Calculated properties

Formula & System & Functional & Remark & Result \\
\hline
methanol adsorbed on clean Cu$_2$O(111) & coverage 0.81 per nm², intact & r2SCAN+rVV10 & - & shortest O_ads–Cu_surf bond distance 1.92 Å; H-bond distance (shortest), adsorbate O-H donor, H···O acceptor 1.89 Å; largest-magnitude change in C-O bond length on adsorption (signed) 0.026 Å; largest-magnitude change in O-H bond length on adsorption (signed) 0.025 Å; largest-magnitude change in C-H bond length on adsorption (signed) -0.005 Å \\
the gas-phase dissociative ionization e⁻ + RuHF3 → RuF3 + H⁺ + 2 e⁻ & - & ωB97M-V//ωB97X-D3(BJ) & not checked against measurements; a ground state's spin is unsure & reaction threshold energy from thermochemistry at 0 K 15.76 eV \\
non-crystalline Al$_2$O$_3$ with 7.2 surface OH groups per square nanometer & reaction O-H* + MoO2Cl2 → O-MoO2Cl* + HCl at a full inhibitor layer of aniline (bound by aniline + OH* → C6H6N* + H2O; 4.5 per nm²), 1.11 nm² cell & optB88-vdW//r2SCAN+rVV10 & not checked against measurements; one patch of a glass that a learned potential made; the slab has a lower form & overall reaction energy, separated reactants to separated products 0.75 eV \\
non-defect Hf-O bond near the interface of a-SiO$_2$ covered by a-HfO$_2$ & 2.1 Å into the amorphous HfO2 from interface 1, total charge 0, reaction: among the atoms of Hf-O + H2O, a step that breaks Hf-O, Hf-O, Hf-O and O-H and forms Hf-O, Hf-O, Hf-O, Hf-O, Hf-O and O-H & r2SCAN meta-GGA & one path at one site in one model; a more direct path may be much lower; not checked against measurements & E$_{TS}$ − E$_{IS}$ 2.28 eV; reverse reaction barrier 0.82 eV \\